Calculated properties

hybrid DFT (HSE06) predicts that TaMoAs2 [Imm2] (+2% biaxial strain in the (100) plane) has a calculated band-gap energy of 0.00 eV. DFT (r2SCAN) predicts that Ag [Fm-3m, #225] (-2% [110] uniaxial strain) has an electron-phonon coupling strength λ of 0.139 and a mean free path le of conduction electrons at room temperature of 50.37 nm. Experiment gives unstrained Ag (Fm-3m) an electron–phonon coupling constant of 0.11 (tunnelling). rSCAN predicts that ZrTiGe2Si2 [C2, #5] has a N(E) within ~0.2 eV of EF of 0.338 states/eV per atom. DFT-LDA gives Li6H5F [C2/m, #12] an arithmetic mean of the Voigt and Reuss shear moduli of 47.09 GPa, a VRH Young's modulus of 105.5 GPa, a highest Γ-point phonon frequency of the simulation cell of 1053 cm⁻¹, a ΔH_mix relative to LiF (Fm-3m) and LiH (Fm-3m) of 13.07 meV per atom, an isotropic Poisson ratio (VRH) of 0.121 and a polycrystalline longitudinal sound velocity of 9.636 km/s. hybrid DFT (HSE06) predicts that LuNbAl4 intermetallic [F-43m, #216] has a formation energy of -0.45 eV atom⁻¹. DFT (PBEsol) predicts that the vanadium palladium nitride V2PdN [P6_3/mmc, #194] has a N(E) within ~0.2 eV of EF of 0.629 states/eV per atom, an arithmetic mean of the Voigt and Reuss shear moduli of 110.1 GPa, a VRH Young's modulus of 286.3 GPa, an elastic stiffness coefficient c11 of 407.2 GPa, an elastic stiffness coefficient c12 of 151.9 GPa and an elastic stiffness coefficient c13 of 153.4 GPa. DFT-LDA predicts that the sodium zinc fluoride Na3ZnF6 [R3, #146] (in the unit cell of Na3HgF6) (remark: doubtful: the average over energy may be far from the value at the Fermi level itself, and can even change the other way) has a N(E) within ~0.2 eV of EF of 1.044 states/eV per atom. DFT (r2SCAN) predicts that Mg2Hg4STe5 [P3m1, #156] has a ρ_calc of 6.347 g cm⁻³, an average nearest-neighbor distance ⟨dNN⟩ of 2.739 Å, a lattice parameter along the a axis of 4.554 Å, a lattice constant c of 22.16 Å and a Mg-site bond length averaged over the 4 nearest neighbours of 2.748 Å. DFT-LDA predicts that ordered Ga2Se2.5S0.5 [Cm, #8] has a me* of 0.19 m_0. DFT (r2SCAN) gives RbPSe3 [Immm, #71] a calculated minimum vertical band gap of 1.174 eV. hybrid DFT (HSE06) predicts that Mn2Bi intermetallic [P4/nmm, #129] (remark: not the ground state) has a K0 of 53 GPa. B1WC predicts that CdHg2ZnTeS3 [Amm2] has a calculated band-gap energy of 0.87 eV. mBEEF predicts that FeRuIr6 [Cmmm] (remark: not the ground state) has a N(E) within ~0.4 eV of EF of 0.832 states/eV per atom, a spin polarization ratio near the Fermi energy of 0.33 % and a maximum site-projected spin moment of 3.144 μ_B. r2SCAN+SOC predicts that InAl3P2Sb2 [C2, #5] has a calculated band-gap energy of 1.36 eV. PET-OMat-S (machine-learned potential) gives cubic Heusler MnNi2Ga a V/N of 12.1 Å^3/atom. r2SCAN+SOC gives Rb2Ca2AsSb [P4mm] a calculated band-gap energy of 1.80 eV. DFT (PBEsol) predicts that TaPd2 intermetallic [Cmcm, #63] (+1.6% equibiaxial strain in (001)) has a longest Ta bond length in the first coordination shell of 2.860 Å and a perpendicular strain ε⊥ along the (001) normal of -1.775 %. DFT (r2SCAN) gives the magnesium tantalum niobium nitride Mg6TaNbN6 [Amm2, #38] a K0 of 109 GPa. r2SCAN+SOC predicts that InGa5P3As3 [P3m1, #156] has a me* of 0.09 m_0. SOGGA gives VRuCu2 intermetallic [P4/mmm, #123] a lowest zone-centre optic mode frequency (negative when imaginary) of 171.6 cm⁻¹. DFT (r2SCAN) gives Mo4C2SiGe [P-6m2, #187] a formation energy of -0.11 eV atom⁻¹. HSE12s gives CaScSeS [R3m] a N(E) within ~0.2 eV of EF of 0.369 states/eV per atom and a Fermi velocity averaged over the Fermi surface of 5.663 10⁵ m/s. hybrid DFT (HSE06) predicts that the mercury beryllium selenide Hg3Be2Se5 [R3m, #160] has a calculated minimum vertical band gap of 0.522 eV. LAK predicts that Hf2Ta3Rh intermetallic [R-3m, #166] (remark: doubtful: it includes the strain energy of another functional's geometry) has a formation energy of -0.29 eV atom⁻¹. hybrid DFT (HSE06) predicts that FeAl [Imma] (+2% biaxial strain in the (001) plane) (remark: doubtful: it relaxed to a cell whose proportions differ from the given one's by over 8%) has a lowest zone-centre optic mode frequency (negative when imaginary) of 138.7 cm⁻¹. DFT (r2SCAN) gives MgIn2SeS3 [P1, #1] (+3.6% [100] uniaxial strain) an εs of 8.2. DFT (PBEsol) gives SnSi5C6 [P3m1, #156] (-2.4% equibiaxial strain in (0001)) a calculated band-gap energy of 0.36 eV. DFT (r2SCAN) gives Mg2ZnCd2S5 [Imm2] an εs of 7.8. DFT (r2SCAN) gives ZrCu2Ga [Fm-3m] (-2.25% uniaxial strain along [111], other dimensions held) a lowest zone-centre optic mode frequency (negative when imaginary) of 141.6 cm⁻¹. DFT (r2SCAN) gives the molybdenum indium gallium oxide Mo2InGaO8 [Imm2, #44] a V/N of 11.3 Å^3/atom. DFT (r2SCAN) gives the sodium gold aluminum fluoride NaAu2AlF6 [R-3, #148] an εs of 9.6. DFT (PBEsol) predicts that the potassium mercury tin selenide K2HgSnSe4 [I-42m, #121] ((001) plane strained biaxially by +3%, remaining dimensions unchanged) has an E(ε) − E(0) of 7.243 meV per atom and a mean biaxial stress (tension positive) of 1.283 GPa.